An O atom (bonded to 1 In and 3 Zn; 2.94 Å from the defect) at an O vacancy holding two H (charge 0; as two H on metals; the missing O was bonded to 2 In, 1 Ga and 1 Zn; nearest metals Zn at 2.0 Å, Ga at 2.4 Å, In at 2.5 Å, In at 2.5 Å and Ga at 3.3 Å) in low-density amorphous InGaZnO<sub>4</sub> (4.75 g/cm³) was studied in r2SCAN (remark: such values missed their lab check; a learned potential made the glass), where its ¹⁷O C_Q equals -1.87 MHz and its EFG asymmetry parameter η equals 0.48.